First-principles data

orthorhombic EuH₂ (europium(II) hydride) (Pnma, No. 62) was studied in mBEEF, where its magnetic moment equals 2.33 μB/atom. an orthorhombic Rh₃MnSc₂(100) slab (Cmmm, No. 65) (8.7 Å slab) was studied in HSEsol, where its magnetic moment equals 0.80 μB/atom. Within DFT (PBEsol), cubic PbSn₃Co₈Mn₄ (Pm3̄m, No. 221) is found to have a magnetic moment of 1.26 μB/atom. a trigonal CoRu₂(0001) slab (P3̄m1, No. 164) (18.9 Å slab) was studied in DFT-LDA, where its magnetic moment equals 0.19 μB/atom. Within r2SCAN+rVV10, a monoclinic MnBaAs₂O₈(110) slab (C2/m, No. 12) (8.9 Å slab) (remark: not the ground state) is found to have a magnetic moment of 0.25 μB/atom. a tetragonal VCs₂F₄(100) slab (I4/mmm, No. 139) (4.2 Å slab) was studied in r2SCAN meta-GGA (remark: not the ground state), where its magnetic moment equals 0.43 μB/atom. tetragonal Zn₂CoMn (I4/mmm, No. 139) was studied in DFT-LDA, where its magnetic moment equals 1.11 μB/atom. The (010) surface of Hf6VZn5 (Cmmm) (13.9 Å film) was studied in DFT (PBEsol), where its magnetic moment equals 0.00 μB/atom.